DFT results

| compound | space group | method | result |
|---|---|---|---|
| Na<sub>2</sub>InGaBr<sub>4</sub> | P2/m | HSE | calculated energy band gap 3.01 eV |
| MgAu<sub>2</sub> | Cmcm | r²SCAN | avg. Bader charge (Mg) 1.64 e; avg. Bader charge (Au) -0.82 e |